DFT results

[r2SCAN+rVV10] AgKSe in P63/mmc, #194: energy of formation = -0.8 eV/atom